DFT results

4H-SiC, Cl substituting for C complexed with a Si antisite on the C site, 4H, q = +3, C site (4 × Si at 1.89 Å)
functional: r²SCAN
remark: such values missed their lab check
initial-state C 1s core-level binding energy shift relative to the pristine crystal for an atom 2.7 Å from the defect center: 1.35 eV
C 1s binding energy shift from the defect-free crystal in the initial-state approximation, for one atom 3.5 Å from the defect centre (lower value of 2 site types at this distance): 1.33 eV
C 1s BE shift vs. defect-free bulk in the initial-state approximation (single atom 3.5 Å from the defect centre, higher-valued of 2 environments at this distance): 1.40 eV
initial-state C 1s core-level binding energy shift relative to the pristine crystal, averaged over 2 atoms at 4.1 Å from the defect center (lower value of 2 inequivalent site types at that distance): 0.82 eV
average initial-state C 1s core-level shift (CLS, binding-energy scale) from pristine bulk for 3 atoms in the shell 4.1 Å from the defect center, higher in value of the shell's 2 environments: 1.30 eV
initial-state C 1s core-level binding energy shift relative to the pristine crystal for an atom 4.6 Å from the defect center: 1.24 eV

diamond (C), substitutional Re atom, in the q = -1 charge state
functional: r²SCAN
remark: such values missed their lab check; one k-point can split like atoms by about 0.3 eV
mean initial-state C 1s binding energy shift of 4 atoms at 1.8 Å from the defect centre, relative to the pristine crystal: -2.52 eV
mean initial-state C 1s binding energy shift of 12 atoms at 2.6 Å from the defect centre, relative to the pristine crystal: -0.91 eV